1. cubic C in Fd-3m, La_C defect, defects of charge +1 at 1×10²⁰ cm⁻³, 300 K, single-mode relaxation time approximation, no scattering by free electrons or holes: r2SCAN + T-matrix and Boltzmann transport (remark: this method missed its lab check on dopants that give free carriers) phonon frequency (below which 50% of the heat is carried) 12 THz, phonon mean free path (below which 50% of the heat is carried) 110 nm
2. 4H-SiC in P63mc, Fe on C's site, 4H polytype, quasi-cubic (k) C site, charge +2, 2 unpaired electrons, Fe relaxed off the site, no free-carrier scattering, 1e20 defects/cm³, 300 K, relaxation-time approximation: r2SCAN + T-matrix and Boltzmann transport (remark: this method missed its lab check on dopants that give free carriers; the defect's scattering is probably a little low; leaves out scattering by the defect's spin or reorientation; may not be converged in the phonon mesh) phonon frequency (below which 50% of the heat is carried) 2.4 THz, phonon mean free path (below which 50% of the heat is carried) 2300 nm
3. rhombohedral GaInZnO4 in R3m, vacancy on the O sublattice, 1 × 10²⁰ cm⁻³ defects of charge +2 on oxygen sites surrounded by 3 Ga and 1 Zn, ordered structural model, at 300 K within the RTA, phonon scattering by carriers ignored: HSE06 (partly with r2SCAN force constants) + T-matrix and Boltzmann transport (remark: the same calculation in r2SCAN missed its lab check on dopants that give free carriers; the defect's scattering is probably a little low; the change in the bonds probably reaches beyond the atoms calculated; the real, disordered material conducts heat much less well; a lower structure may have been missed; this charge state may not be the stable one) phonon frequency (below which 50% of the heat is carried) 1.5 THz, phonon mean free path (below which 50% of the heat is carried) 220 nm
4. wurtzite AlN in P6_3mc, Co_Al defect, defect charge -1, spin moment 3 μ_B, concentration 1·10²⁰ cm⁻³, RTA solution at T = 300 K, neglecting scattering by free electrons and holes: HSE06 (partly with r2SCAN force constants) + T-matrix and Boltzmann transport (remark: the same calculation in r2SCAN missed its lab check on dopants that give free carriers; the defect's scattering is probably a little low; leaves out scattering by the defect's spin or reorientation) phonon frequency (below which 50% of the heat is carried) 3.3 THz, phonon mean free path (below which 50% of the heat is carried) 480 nm
5. zinc-blende GeSi, Cu_i defect, ordered cell, defect charge +1, defect density 1e20 cm⁻³, relaxation time approximation at 300 K, scattering by free carriers not included: r2SCAN + T-matrix and Boltzmann transport (remark: this method missed its lab check on dopants that give free carriers; the real, disordered material conducts heat much less well; rough, as an atom is too loosely held to be harmonic) phonon frequency (below which 50% of the heat is carried) 2.2 THz, phonon mean free path (below which 50% of the heat is carried) 180 nm
6. zinc-blende InAs, C_As defect, defects of charge -1 at 1×10²⁰ cm⁻³, 300 K, single-mode relaxation time approximation, no scattering by free electrons or holes: r2SCAN + T-matrix and Boltzmann transport (remark: this method missed its lab check on dopants that give free carriers; the defect's scattering is probably a little low; the host's gap nearly or wholly closes in this functional) phonon frequency (below which 50% of the heat is carried) 0.98 THz, phonon mean free path (below which 50% of the heat is carried) 390 nm
7. cubic BN, H_i defect, charge 0, 1 unpaired e⁻, defect conc. 1E20/cm³, temp. 300 K, BTE-RTA: PBEsol (partly with r2SCAN force constants) + T-matrix and Boltzmann transport (remark: the same calculation in r2SCAN missed its lab check; leaves out scattering by the defect's spin or reorientation; from a small supercell, whose images affect the defect strongly) phonon frequency (below which 50% of the heat is carried) 8.0 THz, phonon mean free path (below which 50% of the heat is carried) 430 nm
8. wurtzite ZnO in P63mc, P on O's site, neutral, 1 unpaired electron, 1e20 defects/cm³, 300 K, relaxation-time approximation: HSE06 (partly with r2SCAN force constants) + T-matrix and Boltzmann transport (remark: the same calculation in r2SCAN missed its lab check; leaves out scattering by the defect's spin or reorientation; the change in the bonds probably reaches beyond the atoms calculated) phonon frequency (below which 50% of the heat is carried) 2.0 THz, phonon mean free path (below which 50% of the heat is carried) 76 nm